Simulation summary

| Formula | Space group | Case | Theory | ħω_max [meV] |
|---|---|---|---|---|
| Mg3Ni2Ga | Fd-3m | - | r2SCAN meta-GGA | 39 |
| YAlSi | Cmcm | - | r2SCAN meta-GGA | 43 |
| Zr5CSb3 | P6_3/mcm | - | r2SCAN meta-GGA | 75 |
| SrAuSi3 | I4mm | - | r2SCAN meta-GGA | 45 |
| ScRe2 | P6_3/mmc | - | PBEsol + SOC | 33 |
| ScZnSn | P63/mmc | - | PBEsol + SOC | 30 |
| Ge2SeS | P21/m | holes | PBEsol on HSE06 bands | 38 |
| hexagonal Mg2Ni | P6222 | - | r2SCAN meta-GGA | 38 |
| Ag9ZnIn2 | P4/mmm | - | r2SCAN meta-GGA | 22 |
| Hf6GaBi2 | P-62m | - | r2SCAN meta-GGA | 36 |
| TiPd5Ge | P4/mmm | - | r2SCAN meta-GGA | 34 |
| TaGa2Al | I-4m2 | - | r2SCAN meta-GGA | 41 |